Task: estimate the DD-PBE0 on HSE06 geometries result for a Ge dopant on a N site in β-Si3N4 (charge -2, spin 1/2, on the N site with 3 Si at a mean 1.74 Å, about Cs symmetry, nucleus: Si with 3 N at 1.77 to 1.83 Å and 1 Ge at 2.19 Å, with the most spin) (remark: this charge is never the stable one).
Answer: integrated spin magnetization in the atom's Voronoi volume 0.318 electrons

Q: What does DD-RSH-CAM give for Ba on Ga's site in ZnInGaO4 [R3m]?
A: The shortest Ba–O separation, defect charge +1 is 2.27 Å, the magnitude of the Ba displacement from its lattice site for defect charge +1 is 0.78 Å, the shortest Ba–O separation, defect charge 0 is 2.33 Å, the magnitude of the Ba displacement from its lattice site for defect charge 0 is 0.07 Å, the shortest Ba–O separation, defect charge -1 is 2.34 Å and the magnitude of the Ba displacement from its lattice site for defect charge -1 is 0.16 Å.

Q: What does DD-PBE0 on HSE06 geometries give for the Hf vacancy in ferroelectric orthorhombic HfO2 (charge -3, spin 1/2, about C1 symmetry, nucleus: Hf with 7 O at 2.00 to 2.31 Å, 4.15 Å from the atom with the most spin) (remark: this charge is never the stable one; the electron may be partly the host's own)?
A: The integrated spin magnetization in the atom's Voronoi volume is 0.007 electrons.

Task: estimate the ωB97M-V//ωB97X-D3(BJ) result for the gas-phase dissociative ionization e⁻ + Hacnac → CH3NHC(CH)CH3 + CH3CO⁺ + 2 e⁻ (parent molecule: 4-methylamino-3-penten-2-one).
Answer: thermochemical threshold at 0 K 11.53 eV